Simulation summary

With r2SCAN, averaged at 300 K, we obtain for Cs2HgF4 (I4/mmm) a mean hole mass of 1.12 mₑ. Calculations on geikielite (magnesium titanate) with r2SCAN+rVV10, averaged at 300 K yield a mean hole mass of 3.97 mₑ.